DFT (LDA) predicts that N2 Sr1 Zr1 (space group R-3m) (remark: doubtful: the gap is so narrow that the bands may be crossed or inverted) has a theoretical direct gap E_g,dir of 0.567 eV.